scheelite-type ZrGeO4, Li substituting for Ge, 1 in 10
functional: PBEsol+SOC
net magnetic moment of the simulation cell (spin only): 2.999 Bohr magnetons
maximum local spin moment: 0.398 Bohr magnetons
maximum on-site orbital magnetic moment (absolute value): 0.003 Bohr magnetons

Nb2Tl5S4Cl9 (space group Immm), Si substituting for Tl (6-fold site), 1 in 10
functional: r²SCAN
net magnetic moment of the simulation cell (spin only): 1 Bohr magnetons
maximum local spin moment: 0.402 Bohr magnetons

ordered In0.5Al0.5As0.25Sb0.75 (space group P1), neutral As interstitial, 32-atom cell
functional: vdW-DF2
net magnetic moment of the simulation cell (spin only): 1 Bohr magnetons
maximum local spin moment: 0.190 Bohr magnetons

Li2MnBr5 (space group Cm), Ni substituting for Mn, 1 in 4
functional: r2SCAN+rVV10
net magnetic moment of the simulation cell (spin only): 3 Bohr magnetons
maximum local spin moment: 3.849 Bohr magnetons

CoPd6Zn (space group P4/mmm), neutral O interstitial, 32-atom cell
functional: GGA-PBEsol
remark: doubtful
net magnetic moment of the simulation cell (spin only): 12.7 Bohr magnetons

orthorhombic CuGeO3 (space group Pmma), Se substituting for Ge, 12.5% Se
functional: optB86b-vdW+U
remark: not the ground state
net magnetic moment of the simulation cell (spin only): 8 Bohr magnetons
maximum local spin moment: 0.765 Bohr magnetons

tetragonal GeO2, Nb substituting for Ge, 1 in 16
functional: LDA
net magnetic moment of the simulation cell (spin only): 0.925 Bohr magnetons
maximum local spin moment: 0.712 Bohr magnetons

Na5CuO2Te (space group P4/mmm), neutral missing Na atom (14-fold site), 36-atom cell
functional: DD-RSH-CAM
net magnetic moment of the simulation cell (spin only): 1 Bohr magnetons

Mg3Al2Se6 (space group R3), neutral Al interstitial, 33-atom cell
functional: r²SCAN
remark: doubtful: the moment doesn't fit the electron count, so bands are partly filled on this k-mesh
net magnetic moment of the simulation cell (spin only): 0.556 Bohr magnetons
maximum local spin moment: 0.093 Bohr magnetons

NiTiO3 (space group R3c), As substituting for O, 1 in 24
functional: r²SCAN
remark: not the ground state
net magnetic moment of the simulation cell (spin only): 15 Bohr magnetons
maximum local spin moment: 1.663 Bohr magnetons

ordered In0.5Ga0.25Al0.25N (space group Amm2), neutral missing In atom, 32-atom cell
functional: LDA
net magnetic moment of the simulation cell (spin only): 3 Bohr magnetons
maximum local spin moment: 0.777 Bohr magnetons

famatinite (Cu3SbS4), Fe substituting for Cu (site 1 of 2), 1 in 12
functional: HSE06
net magnetic moment of the simulation cell (spin only): 3.681 Bohr magnetons
maximum local spin moment: 3.442 Bohr magnetons

CsRbMgSn (space group Amm2), neutral Mg vacancy, 32-atom cell
functional: GGA-PBEsol
remark: doubtful
net magnetic moment of the simulation cell (spin only): 0.499 Bohr magnetons
maximum local spin moment: 0.134 Bohr magnetons

bandylite (H4CuBO4Cl), Al substituting for B, 1 in 4
functional: GGA-PBEsol
net magnetic moment of the simulation cell (spin only): 4 Bohr magnetons
maximum local spin moment: 0.669 Bohr magnetons

NaSrLaBr6 (space group P3), neutral missing Br atom (next to 8 Br, 2 La, 1 Na and 1 Sr), 27-atom cell
functional: GGA-PBEsol
net magnetic moment of the simulation cell (spin only): 1 Bohr magnetons
maximum local spin moment: 0.213 Bohr magnetons

K3HWOS4 (space group Pmn21), V substituting for W, 1 in 4
functional: GGA-PBEsol
net magnetic moment of the simulation cell (spin only): 1 Bohr magnetons
maximum local spin moment: 0.197 Bohr magnetons

ZrP2S6 (space group P4_2/m), Pb substituting for P, 1 in 8
functional: LDA
net magnetic moment of the simulation cell (spin only): 1 Bohr magnetons
maximum local spin moment: 0.340 Bohr magnetons

LiMnPO5 (space group P-1), Si substituting for P, 1 in 4
functional: GGA-PBEsol
net magnetic moment of the simulation cell (spin only): 1 Bohr magnetons
maximum local spin moment: 2.243 Bohr magnetons

BaNiO3 (space group P63mc), Se substituting for Ni, 1 in 6
functional: GGA-PBEsol
net magnetic moment of the simulation cell (spin only): 2 Bohr magnetons
maximum local spin moment: 1.421 Bohr magnetons

GaS (space group R-3m), Zr substituting for Ga, 1 in 14
functional: vdW-DF2
net magnetic moment of the simulation cell (spin only): 1 Bohr magnetons
maximum local spin moment: 0.595 Bohr magnetons

Hg2Zn4S3Se3 (space group P1), neutral missing Zn atom (site 1 of 4), 24-atom cell
functional: TM
remark: doubtful: the moment doesn't fit the electron count, so bands are partly filled on this k-mesh
net magnetic moment of the simulation cell (spin only): 0.903 Bohr magnetons
maximum local spin moment: 0.120 Bohr magnetons

NaMnCl3 (space group R-3), neutral Cl vacancy, 30-atom cell
functional: GGA-PBEsol
net magnetic moment of the simulation cell (spin only): 29 Bohr magnetons
maximum local spin moment: 4.211 Bohr magnetons

Ca4IrO6 (space group R-3c), Fe substituting for Ir, 1 in 4
functional: LDA
net magnetic moment of the simulation cell (spin only): 5 Bohr magnetons
maximum local spin moment: 1.762 Bohr magnetons

Zr6CrN7 (space group R-3m), neutral Cr-on-Zr antisite defect (site 3 of 3), 42-atom cell
functional: HSE06
remark: doubtful
net magnetic moment of the simulation cell (spin only): 9.682 Bohr magnetons

KLaTi2O6 (space group Imm2), neutral K-on-La antisite defect, 40-atom cell
functional: AM05
remark: doubtful
net magnetic moment of the simulation cell (spin only): 0.229 Bohr magnetons
maximum local spin moment: 0.015 Bohr magnetons

Fr2MgH4 (space group I4/mmm), neutral H interstitial, 35-atom cell
functional: BLYP
net magnetic moment of the simulation cell (spin only): 1 Bohr magnetons

Sr5Cu2O8 (space group I4/mmm), neutral N interstitial, 45-atom cell
functional: r2SCAN+D4
net magnetic moment of the simulation cell (spin only): 1 Bohr magnetons
maximum local spin moment: 0.499 Bohr magnetons

scheelite-type CaWO4, Au substituting for W, 1 in 8
functional: GGA-PBEsol
net magnetic moment of the simulation cell (spin only): 3 Bohr magnetons
maximum local spin moment: 0.617 Bohr magnetons

Rb2CaCl2I2 (space group I4/mmm), neutral missing Cl atom, 35-atom cell
functional: r²SCAN
net magnetic moment of the simulation cell (spin only): 1 Bohr magnetons
maximum local spin moment: 0.058 Bohr magnetons

Ga3Al3P5As (space group P2), neutral P-on-Al antisite defect (next to 1 As and 3 P), 24-atom cell
functional: GGA-PBEsol
remark: doubtful
net magnetic moment of the simulation cell (spin only): 0.123 Bohr magnetons
maximum local spin moment: 0.018 Bohr magnetons

perovskite YTiO3 (space group Pnma), Sc substituting for Y, 1 in 8
functional: r2SCAN+rVV10
net magnetic moment of the simulation cell (spin only): 8 Bohr magnetons
maximum local spin moment: 0.709 Bohr magnetons

CsCr5Se8 (space group C2/m), neutral Cr interstitial, 28-atom cell
functional: r²SCAN
net magnetic moment of the simulation cell (spin only): 36 Bohr magnetons
maximum local spin moment: 3.843 Bohr magnetons